Formula & Symmetry & Case & Functional & Remark & Result \\
\hline
Pb$_3$S$_2$Br$_2$ & C2/m & - & PBEsol & - & mean atomic volume 32 Å^3/atom \\
Sr$_2$CoCuP$_2$ & P-6m2 & neutral missing P atom (next to 3 Cu), 24-atom cell, from the pure elements & PET-OMat-S (machine-learned potential) & - & formation energy 3.2 eV \\
Ag$_2$Cr$_3$TaS$_8$ & P2/m & neutral missing Cr atom (site 1 of 2), 28-atom cell & SOGGA & not the ground state & total spin moment m$_s$ of the cell 12 Bohr magnetons; highest spin moment of any atom 2.703 Bohr magnetons \\
Nb$_4$AuAlC$_2$ & P-6m2 & (11-20) surface plane, 7.8 Å film & r2SCAN & - & surface energy 2.6 J/m² \\
Mg$_2$TeS$_5$ & C2/c & - & PET-OMat-S (machine-learned potential) & - & formation energy per atom -0.6 eV per atom \\
Ir$_5$Al$_6$ & C2/m & Cd incorporated on the Al sublattice (12-fold site), 1 in 18 & PBEsol & - & substitution energy E$_{sub}$ 2.0 eV \\
CrCuAl2 & P4/mmm & neutral Cu-on-Al antisite, 32-atom cell & PBEsol & - & electronic DOS in a window of about ±0.4 eV centered on the Fermi energy 0.554 states/eV per atom; spin polarisation in the vicinity of the Fermi level 3.85 %; total spin moment m$_s$ of the cell 10.1 Bohr magnetons; highest spin moment of any atom 1.328 Bohr magnetons \\
La$_5$Pt$_2$ & C2/c & - & PET-OMAD-S (machine-learned potential) & without LO-TO splitting & highest optical phonon frequency at Γ 136 1/cm \\
Pt5NiGe4 & Amm2 & (010) surface, 3.5 Å film & HSE06 & doubtful: it includes the strain energy of another functional's geometry & surface energy 0.9 J/m² \\
TiO2-II & Pbcn & Ca substituting for Ti, 1 in 8 & r2SCAN & - & total spin moment m$_s$ of the cell 2 Bohr magnetons; highest spin moment of any atom 0.376 Bohr magnetons \\
SrCa$_4$S$_5$ & C2/m & (100) surface plane, 11.6 Å film & PBEsol+D3(BJ) & - & IP 4.5 eV \\
KAl$_2$NbO$_6$ & C2/c & neutral missing O atom (site 2 of 3), 40-atom cell, from the pure elements & MS1 & doubtful: it includes the strain energy of another functional's geometry & formation energy 6.4 eV \\
Ca$_4$Te$_3$Se & Pm-3m & neutral Te on the Se site, 32-atom cell, from the pure elements & vdW-DF3-opt2 & doubtful: it includes the strain energy of another functional's geometry & formation energy 0.4 eV \\
famatinite-type Cu$_3$SbSe$_4$ & - & Sc incorporated on the Sb sublattice, 1 in 4 & r2SCAN & - & a-axis length 5.647 angstrom; length of lattice vector c 11.28 angstrom; doped-site bond distance d$_{avg}$, averaged over the 4 nearest neighbours 2.575 angstrom; ΔV$_{atom}$/V$_{atom}$ -0.647 % \\
PbSn$_2$S$_2$Se & Cmc2$_1$ & (110) surface plane, 11.3 Å film & HISS & doubtful: the cell's symmetry or starting geometry may have kept it from a lower structure & IP 5.3 eV \\
YAlC & Cmcm & Ge incorporated on the Al sublattice, 1 in 12 & r2SCAN+SOC & - & electronic DOS in a window of about ±0.4 eV centered on the Fermi energy 0.183 states/eV per atom \\
Hf$_2$CSb & P6$_3$/mmc & - & PBEsol & without LO-TO splitting & highest optical phonon frequency at Γ 581 1/cm \\
GeSiC$_2$ & Ama2 & (100) surface plane, 13.2 Å film & r2SCAN & - & electronic DOS in a window of about ±0.2 eV centered on the Fermi energy 0.222 states/eV per atom \\
ZrNi$_2$Si$_2$ & I4/mmm & Hf incorporated on the Zr sublattice, 1 in 5 & PBEsol & - & electronic DOS in a window of about ±0.4 eV centered on the Fermi energy 0.602 states/eV per atom \\
TiPdSi & Pnma & Pt incorporated on the Pd sublattice, 1 in 8 & PBEsol & - & substitution energy E$_{sub}$ -0.5 eV \\
NaSrAs & F-43m & (110) surface plane, 7.6 Å film & r2SCAN & - & surface energy 0.6 J/m² \\
Pt$_3$Ni & Pmmm & - & PBEsol & - & formation energy per atom 0.0 eV per atom \\
Ta$_2$Mo$_3$CrC$_6$ & P3m1 & neutral interstitial C, 48-atom cell, from the pure elements & HSE06 & doubtful: it includes the strain energy of another functional's geometry & formation energy -0.4 eV \\
Mn$_3$Fe$_4$ & R3m & Cr incorporated on the Fe sublattice (site 3 of 4), 25% Cr & PBEsol+DMFT & not the ground state & largest persistent d-electron local moment in the paramagnet 3.048 Bohr magnetons; max. d-shell μ$_{inst}$ 3.362 Bohr magnetons \\